DFT results

Zr on the Ti site (ZrTi) (site 2 of 2) in Ti2IrPtSi4 (Pm) (1/8 substitution) was studied in PET-MAD-S 1.6 (machine-learned potential), where its substitution energy equals 0.0 eV.

Within r²SCAN, B on the C site (BC) (site 4 of 5) in GeC (P3m1) (1/20 substitution) (remark: doubtful) is found to have a substitution energy of 0.9 eV.

Br on the Se site (BrSe) in NbMoS3Se (P3m1) (1/4 substitution) was studied in LDA (remark: doubtful: it includes the strain energy of another functional's geometry), where its substitution energy equals -1.0 eV.

Pb substituting for In in InAl3C3 (P-6m2) (1 in 4) was studied in GGA-PBE (remark: doubtful: it includes the strain energy of another functional's geometry), where its substitution energy equals 0.6 eV.

Within SevenNet-0 (machine-learned potential), P on the O site (PO) in tetragonal rutile SnO2 (+2% biaxial strain in the (001) plane, 1/16 doping) is found to have a substitution energy of 5.5 eV.

B substituting for N (next to 3 W and 2 Zr) in ZrWN2 (P-6m2) (1 in 16) was studied in RPBE (remark: doubtful: it includes the strain energy of another functional's geometry), where its substitution energy equals 0.4 eV.

Within GGA-PBEsol, I on the Te site (ITe) in a sheet of TiPtSe3Te (1/6 substitution) is found to have a substitution energy of -0.2 eV.

Within MACE-MPA-0 (machine-learned potential), C on the B site (CB) (site 1 of 2) in GaB2As3 (P3m1) (1/8 substitution) is found to have a substitution energy of 2.0 eV.